## Na3As-type Na3Sb
PBE+D3(BJ) results
calculated smallest direct gap: 0.476 eV
lab value: band gap 1.1 eV (hexagonal, n-type photocathode)

## cubic AuCuIn [F-43m]
PBEsol results
lowest optical phonon at the zone centre (negative if imaginary): 115.0 cm⁻¹